formula; space group; system; functional; result
tetragonal CuFeSe₂ (copper iron diselenide); P-42m, No. 111; (001) plane strained biaxially by +1.5%; DFT (PBEsol); "electronic density of states near the Fermi level (within about 0.4 eV) 0.401 states/eV per atom; maximum site-projected spin moment 2.841 μ_B; E(ε) − E(0) 1.941 meV per atom; average in-plane normal stress (+ tensile, − compressive) 1.094 GPa"
orthorhombic gallium indium aluminum nitride Ga₂In₃AlN₆; Amm2, No. 38; -; DFT (PBEsol); average volume per atom 11 Å3/atom
orthorhombic iridium oxide Ir₃O₈; Cmmm, No. 65; -; DFT (PBE); average volume per atom 12 Å3/atom
rhombohedral lanthanum yttrium oxide La₃YO₆; R-3, No. 148; (0001) plane strained biaxially by -2%; MACE-MPA-0 (machine-learned potential); "E(ε) − E(0) 6.532 meV per atom; average in-plane normal stress (+ tensile, − compressive) -2.983 GPa"